Calculated properties

formula, symmetry, system, method, refractive index at 589 nm (for photon energies below the direct gap), Δn at 589 nm (for hν < direct Eg)
B₆O₇N₅H₁₁, P2₁, "gap: HSE06, wavelength: 589, thickness: 500", "r2SCAN with independent particles and HSE06's gap, at 589 nm", 1.60, 0.221
SrCa(O₂)₂, C2/m, "gap: HSE06, wavelength: 589, thickness: 500", "r2SCAN with independent particles and HSE06's gap, at 589 nm", 1.79, 0.185